{"compound": "MoReSn2S8", "space_group": "#25", "method": "rev-vdW-DF2", "maximum first-shell bond length around rhenium [Å]": 2.412}
{"compound": "YRe2SiC", "space_group": "#63", "system": "-1% isotropic strain within the (001) plane", "method": "PBE", "maximum first-shell bond length around rhenium [Å]": 1.934, "relative change in the (001) interplanar spacing [%]": 0.944}
{"compound": "MoReTe4", "space_group": "#12", "system": "uniaxial strain ∥ [010]: +2.4%", "method": "rev-vdW-DF2", "maximum first-shell bond length around rhenium [Å]": 3.097, "mean lateral strain ε_lat [%]": -1.186}